Computed values

Crystal; Space group; System; Theory; Remark; Result
Sr₃MgIn₂; -; thin film exposing the (110) face, about 9 Å thick, with Sn for the outermost In; HSE06 hybrid DFT; -; work function Φ 3.16 eV
ordered PbSe₀.₅Te₀.₅; Pm; Sb replacing Te (Sb_Te) (site 2 of 3), 1 in 6; DFT-LDA; doubtful: it includes the strain energy of another functional's geometry; substitutional energy 1.04 eV
Sr₄Ca₂Pt₃Li₃; P1; -; HSE06 hybrid DFT; -; formation energy per atom -0.52 eV/atom
SnGeS₃; P2₁/c; Bi replacing S (Bi_S) (site 2 of 3), 1 in 24; rVV10; -; "net μ_spin per cell 1 Bohr magnetons; highest spin moment of any atom 0.205 Bohr magnetons"
PdAu(100); Pmma; 9.3 Å film; r2SCAN meta-GGA; -; E_surf 1.19 J/m²
V8N; P42/mnm; (100) surface, 12.9 Å film; r2SCAN+rVV10; -; N(E) within ~0.2 eV of E_F 1.030 states/eV per atom
V₈Pt(101); I4/mmm; 8.6 Å film; GAM; doubtful: it includes the strain energy of another functional's geometry; E_surf 3.22 J/m²
Ti6NO; R-3; neutral Ti vacancy, 32-atom cell; r2SCAN meta-GGA; -; "avg. 1NN radial relaxation around the defect (+ outward, − inward) -0.008 Å; maximum host-atom displacement Δr_max 0.117 Å"